Simulation summary

MACE-MPA-0+D3(BJ) (machine-learned potential) predicts that ordered Mg0.5Zn0.5Se in P3m1 (P3m1 site ordering, fraction of unlike pairs = 12%) has an average volume per atom of 24 Å³ per atom.
r²SCAN+rVV10 gives BiSbTe3 in Pmc2_1 (under biaxial strain of -0.8% in the (001) plane) a computed band gap Eg of 0.4 eV.
PBEsol gives MoTiSi4 in F222 (-2% uniaxial strain parallel to [100]) a longest Ti–neighbour distance in the first coordination sphere of 3.175 angstrom and an average strain perpendicular to the loading direction of 0.340 %.
PBE+U gives V2Cd2PbO8 in R-3m an average volume per atom of 14 Å³ per atom.